Calculated properties

Formula	Symmetry	Case	Theory	Remark	Result
InGa4N5	Imm2	Va_Ga^× (site 2 of 2), 30-atom host supercell, chemical potentials taken from the elemental phases	r2SCAN+D4	doubtful: it includes the strain energy of another functional's geometry	energy of formation 7.62 eV
CaFeNiAs2	I-4m2	(100) surface plane, 4.0 Å thick layer	PBEsol	not the ground state	calculated Eg 0.00 eV
Sr2PtCu3As4	P-4m2	Pb substituting for As (site 2 of 3), 12.5% Pb	r2SCAN	-	cell parameter a 4.414 Å; unit-cell parameter c 10.05 Å; average of the 4 shortest interatomic distances from the doping site 2.693 Å; change in cell volume per atom 3.381 %
MnFeCo2	P4/mmm	Zn_Fe, substitution level 1/8	PBEsol	-	density of states within about 0.4 eV of the Fermi energy 0.693 states/eV per atom; spin polarization near the Fermi level 38.02 %; total spin magnetic moment of the cell 65.43 μB; highest spin magnetic moment among all atomic sites 2.792 μB
SrSn2Te3	P-3m1	(11-20) surface plane, 6.8 Å thick layer	HSE06	-	γ_surf 0.47 J/m2
lithium borocarbide	P-6m2	-	HSEsol	-	incompressibility 163 GPa
SrTiSn3	P6_3/mmc	(11-20) surface plane, 6.9 Å thick layer	r2SCAN+SOC	doubtful: it includes the strain energy of another functional's geometry	γ_surf 0.97 J/m2
Y3SnTe2	Immm	I_Te, x_I = 25%	r2SCAN+SOC	-	density of states within about 0.4 eV of the Fermi energy 0.433 states/eV per atom
Na3BiO4	P2/c	(110) surface, 8.5 Å film	PBEsol	doubtful: the cell's symmetry or starting geometry may have kept it from a lower structure	γ_surf 1.18 J/m2
Ni5AlSe2	I4/mmm	2D form, 2 layers thick	r2SCAN+D3(BJ)	-	density of states within about 0.2 eV of the Fermi energy 0.448 states/eV per atom
Pt2Co2SiGe	P4mm	-	r2SCAN	-	density of states within about 0.4 eV of the Fermi energy 0.555 states/eV per atom; spin polarization near the Fermi level -66.84 %; highest spin magnetic moment among all atomic sites 1.010 μB
HfZrNi4	F-43m	Hf_Ni^×, 24-atom supercell	PBEsol	-	density of states within about 0.4 eV of the Fermi energy 0.897 states/eV per atom